The band of the torsion of OH bonded to Hf (mixed with the antisymmetric Hf-O stretch of OH bonded to two Hf; the lower in wavenumber of 2 such; one mode per cell) on amorphous HfO2 with 6.7 OH per nm² (1.2 nm² cell) was studied in rev-vdW-DF2 (remark: such values missed their lab check in r2SCAN+rVV10; one small patch, and a learned potential made the glass; less sure, as it couples to atoms that were held), where its harmonic wavenumber equals 369 cm-1.
an adatom of Ni on free-standing monolayer arsenene (buckled honeycomb) was studied in r2SCAN+rVV10 (remark: depends on the cell's size; such values missed their lab check), where its transition level above valence band (+1/0) equals -0.09 eV, its transition level below conduction band (+1/0) equals 2.01 eV and its transition level relative to the vacuum level (+1/0) equals -5.76 eV.
Within r2SCAN+rVV10, an otherwise bare anatase TiO2(001) slab carrying 5.5 adsorbed HBr per nm² (1.28 nm² slab cell) (remark: a rebuilt layer, which a real surface needn't reach; the starting surface has a lower form) is found to have a number of broken back bonds in the cell of 2.
C on O's site next to Mg on Si's site in α-quartz SiO2 (P3221) (in its lowest form at each charge) was studied in r²SCAN (remark: the spin is unsure; the supercell may bias an open shell's anisotropy; not checked against measurements), where its slope of the formation energy with tensile biaxial strain in the (001) plane (charge 0) equals 63 meV/%, its slope of the formation energy with tensile strain under uniaxial stress along [100] (charge 0, minimum over orientations) equals -73 meV/% and its slope of the formation energy with tensile strain under uniaxial stress along [100] (charge 0, maximum over orientations) equals 112 meV/%.